{"formula": "Li2AgAl", "sg": "F-43m", "xc": "DFT-r2SCAN", "remark": "metallic, and in good metals electrons carry most of the heat", "electron thermal conductivity ke at 300 K (WF law) [W/m·K]": 110, "Pugh ratio (K/G)": 1.78, "P-wave velocity VP [km s⁻¹]": 4.85, "speed of sound (transverse waves) [km s⁻¹]": 2.75, "mean acoustic wave velocity [km s⁻¹]": 3.06, "Debye temperature [K]": 366, "amorphous limit of the lattice thermal conductivity [W/m·K]": 0.93}
{"formula": "LaAgLi2Br6", "sg": "R3, no. 146", "xc": "r2SCAN+SOC", "VB spin splitting [meV]": 59, "conduction-band spin splitting [meV]": 14}
{"formula": "In2Cs2Br5", "sg": "Ima2, no. 46", "xc": "r2SCAN+rVV10", "plasma frequency ωp [eV]": 2.03, "√⟨v_F²⟩ [×10⁵ m/s]": 8.48, "electrical resistivity times electron MFP [×10⁻¹⁶ Ω m²]": 103, "minimum plasma frequency [eV]": 1.10, "ħω_p (max) [eV]": 2.37, "electrical resistivity times electron mean free path (ρ·λ) for transport along the best axis [×10⁻¹⁶ Ω m²]": 75.2}
{"formula": "Mg2Pd8Zn", "sg": "P4/mmm", "xc": "DFT-r2SCAN", "ε1 at 633 nm": -5.0, "imaginary part of the relative permittivity at 633 nm": 18}